As measured, MnSe (Fm-3m) has a formation enthalpy of -172 kJ/mol, or -0.889 eV/atom. We ran GGA-PBE on α-MnSe in Fm-3m, #225 and found that its ΔHf is -0.36 eV/atom. When LuZrNS in R3m, #160 is calculated with GGA-PBE, the ΔHf is -1.72 eV/atom. We ran r²SCAN on NaBa2TcH6 in Fm-3m, #225 and found that its ΔHf is -0.51 eV/atom. When BaAlF5 in Pnma, #62 is calculated with r²SCAN, the ΔHf is -4.05 eV/atom. We ran r2SCAN+rVV10 on NH4TiOF3 in Pma2, #28 and found that its ΔHf is -2.02 eV/atom. We ran r²SCAN on CdV2O4 in Fddd, #70 and found that its ΔHf is -2.25 eV/atom. When LiCo2VS4 in Fmm2, #42 is calculated with r²SCAN, the ΔHf is -0.88 eV/atom. We ran HSE06+D3 on Sr2Cd3I10 in R-3m, #166 and found that its ΔHf is -1.14 eV/atom.